Simulation summary

Within rev-vdW-DF2, the reaction SiBr2I2* → SiBrI2* + Br* on Mo/Si-terminated tetragonal MoSi2(110) (remark: the barrier may be too low, as DFT didn't follow the whole path) is found to have a transition-state Br–Si bond length for the bond being broken of 3.63 angstrom, a ν<sub>imag</sub> of the transition state (magnitude, slab frozen) of 28 cm^-1, a net atomic Bader charges summed over the adsorbate in the transition state of -0.80 e and a ZPE correction to the forward barrier of 0.00 eV.